Simulation summary

Within DD-r2SCAN, the yttrium-lanthanum pair (Y_Al–La_Al) in alpha-Al2O3 (ground-state configuration in each charge state) (remark: the supercell may bias an open shell's anisotropy; not checked against measurements) is found to have a lowest principal value of the elastic dipole tensor for q = +2, EF = E_VBM (positive = expansive) of 49.2 eV, an intermediate principal value of the force dipole tensor (elastic dipole, positive for dilation of the crystal) in the +2 charge state, EF at the valence band top of 52.8 eV and a maximum eigenvalue of the elastic dipole tensor Pij for q = +2 and EF = E_VBM (positive = expansive) of 61.0 eV. Within DD-r2SCAN, the yttrium-nitrogen pair (Y_Hf–N_O) in monoclinic HfO2 (ground-state configuration in each charge state) (remark: the supercell may bias an open shell's anisotropy; not checked against measurements) is found to have a lowest principal value of the elastic dipole tensor for q = +3, EF = E_VBM (positive = expansive) of 10.1 eV, an intermediate principal value of the force dipole tensor (elastic dipole, positive for dilation of the crystal) in the +3 charge state, EF at the valence band top of 19.0 eV and a maximum eigenvalue of the elastic dipole tensor Pij for q = +3 and EF = E_VBM (positive = expansive) of 23.7 eV.